Computed values

HSE06 hybrid DFT predicts that CS2 (P42/mnm) has a theoretical direct band gap of 3.795 eV.

r2SCAN meta-GGA predicts that CaMg5AlGa (C2/c) has a formation energy of -0.13 eV/atom.

DFT (PBEsol) predicts that ScInPbCl6 (P312) has an atomic volume of 30.6 Å³ per atom.

DFT-LDA predicts that AsS (C2/c) (P = 3 GPa) has a theoretical direct band gap of 0.918 eV.

HSE06 hybrid DFT predicts that Ca2Al3GaSe8 (Pm) has a formation energy of -1.31 eV/atom.

DFT (PBEsol) gives MnIrCoSn (F-43m) (uniaxial strain ∥ [110]: +2%) a near-Fermi-level density of states (DOS, window half-width ≈ 0.2 eV) of 0.274 states/eV per atom, a mean Fermi velocity ⟨vF⟩ of 5.934 10⁵ m/s, a spin polarization around the Fermi energy of 86.81 %, a maximum local spin moment of 3.414 Bohr magnetons, a strain energy of 3.228 meV/atom and an applied uniaxial stress (σ > 0 for tension) of 3.746 GPa.

DFT-LDA predicts that Ni8AgAu3 (P-6m2) (remark: doubtful: it includes the strain energy of another functional's geometry) has a formation energy of 0.31 eV/atom.

DFT (PBEsol) predicts that Ga4AlP2As3 (Imm2) (-2.4% equibiaxial strain in (010)) has a conduction-band effective mass of 0.36 m_e.

GW (G0W0@PBE) gives tetrabasic lead sulfate (Pb5SO8) a theoretical band gap of 3.11 eV.

r2SCAN+rVV10 predicts that Al3Ga4N4P3 (Imm2) (uniaxial strain ∥ [010]: +1.5%) has a d_max from P to its first coordination shell of 2.291 Å and an avg. transverse strain εT of -0.410 %.

rVV10 gives BaCuTe2 (P4/nmm) (-0.5% biaxial strain in the (001) plane) a theoretical band gap of 0.00 eV.

MACE-MPA-0 (machine-learned potential) predicts that Co2CuIn (P4/mmm) (remark: doubtful: it relaxed to a cell whose proportions differ from the given one's by over 8%) has a formation energy of 0.21 eV/atom.

DFT (PBEsol) predicts that Ca4Hf3O10 (I4/mmm) has a conduction-band effective mass of 0.51 m_e.

DFT-LDA predicts that V5Ir4Pd (P4/mmm) (remark: doubtful: it includes the strain energy of another functional's geometry) has a formation energy of -0.44 eV/atom.

HSE06 hybrid DFT predicts that ordered Cd0.75Zn0.25S (P-43m) has a theoretical band gap of 2.42 eV.

HSE06+D3 gives C3H3N7O3 (P-1) (-0.8% equibiaxial strain in (100)) a theoretical direct band gap of 4.434 eV, a harmonic mean of the directional hole effective masses of 4.026 m_e, a strain energy of 0.307 meV/atom and a mean in-plane stress (negative in compression) of -0.256 GPa.

HISS gives epsilon-Ni3N (+2% equibiaxial strain in (10-10)) an atomic volume of 9.7 Å³ per atom.

optB88-vdW gives Y2ScHf3Ir6 (Immm) a theoretical band gap of 0.00 eV.

GFN1-xTB (tight binding) predicts that Nb2MoReSe8 (P3m1) (remark: doubtful: it relaxed to a cell whose proportions differ from the given one's by over 8%) has an atomic volume of 18.5 Å³ per atom.

DFT-LDA gives rock salt InP a near-Fermi-level density of states (DOS, window half-width ≈ 0.2 eV) of 0.553 states/eV per atom and a mean Fermi velocity ⟨vF⟩ of 7.526 10⁵ m/s.

DFT (PBEsol) predicts that high-pressure clinoenstatite (MgSiO3) ([001]–[010] shear strain: +3.6%) has a strain energy of 3.783 meV/atom and a shearing stress of 3.320 GPa.

rVV10 predicts that Hf4NbVSe6Te6 (P1) has a theoretical band gap of 0.00 eV.

SevenNet-0 (machine-learned potential) gives Al5BP6 (C2/m) a bulk modulus of 96 GPa.

DFT (PBEsol) gives GaB2P3 (Imm2) a lowest zone-centre optic mode frequency (negative when imaginary) of 137.1 cm^-1.